crystal  space group  system  functional  remark  formation energy [eV/atom]  experiment
Heusler YCu2In  Fm-3m  -  r²SCAN  -  -0.37  -
Rh4BiP3S4  R3, no. 146  -  MACE-MPA-0+D3(BJ) (machine-learned potential)  -  -0.70  -
TaMoO4  I41md, no. 109  -  MS0  doubtful: it includes the strain energy of another functional's geometry  -2.36  -
CrMnFeNi5  Immm, no. 71  -  PBEsol  doubtful  -0.05  -
AuCu3-type TbTl3  -  -  r²SCAN  not the ground state  -0.17  formation enthalpy = -34.08 kcal/mol (AuCu3 type, 298 K, DTA)
ZnSb2  P43212, no. 96  -  HSE06  doubtful: it includes the strain energy of another functional's geometry  -0.11  -
BaNi2Ge  R-3m, no. 166  -  r²SCAN+rVV10  -  -0.38  -
TeAsCl  P63mc, no. 186  freestanding sheet, 1L  HSE06+D3(BJ)  doubtful: it includes the strain energy of another functional's geometry  -0.18  -
Mo3GeSi5  Imm2, no. 44  -  r²SCAN  -  -0.40  -
GdYNb2O8  I-4m2, no. 119  -  PBEsol  -  -3.17  -
SnPbSi6C4Ge4  Amm2, no. 38  -  PBEsol  -  0.34  -
Y6PdBi2  P-62m  -  r²SCAN+D3(BJ)-ATM  -  -0.73  -
tin sesquiselenide  P-3m1, no. 164  -  r²SCAN+D3(BJ)  -  -0.43  -
Nb2CuAl3  P63/mmc, no. 194  -  r²SCAN+SOC  -  -0.49  -
Sr2CuAu3Sn4  P1, no. 1  -  PBEsol  -  -0.53  -
Ga6NSbP2As2  Pm, no. 6  -  PET-OMAD-S (machine-learned potential)  -  -0.20  -
Pd3Ge4  R-3m, no. 166  -  PBEsol  -  -0.33  -
CoCu2Al2  I4mm, no. 107  -  r²SCAN+rVV10  doubtful: it includes the strain energy of another functional's geometry  -0.20  -
Y3Ge4  Cmcm, no. 63  -  PBEsol  -  -0.89  -
Cd2HgZn2S5  Cm, no. 8  -  SevenNet-0 (machine-learned potential)  -  -0.59  -
Ca4YSe5  I4/m, no. 87  -  r²SCAN  -  -2.25  -
AlMg2SbO6  R3, no. 146  -  PBEsol  -  -2.48  -
Sc3BiS6  P21/m, no. 11  -  r²SCAN+rVV10  -  -1.82  -
Ta2Mo3Fe  R-3m, no. 166  -  SevenNet-0 (machine-learned potential)  -  -0.14  -
Zr3Ta3Si2Ge  P-62m, no. 189  -  PBEsol  -  -0.63  -
Sb4Te3SeBr4  P3m1, no. 156  -  r²SCAN+D3(BJ)  -  -0.50  -
PdAu5Cu8  Cmmm, no. 65  -  PBEsol  doubtful: it relaxed to a cell whose proportions differ from the given one's by over 8%  -0.04  -
Pb4Zn3SnSe4Te4  C2/m, no. 12  -  PBEsol  -  -0.30  -
Ir4Zn5  I4/mmm  -  PBEsol  -  -0.11  -
Nb5Al  Cmmm, no. 65  -  HSE06  doubtful: it includes the strain energy of another functional's geometry  -0.15  -
Sr4Zn2Sb3P  Cm, no. 8  -  BEEF-vdW  doubtful: it includes the strain energy of another functional's geometry  -0.85  -
Sc2NiAl4Si2  I4/mmm, no. 139  -  SevenNet-0 (machine-learned potential)  -  -0.62  -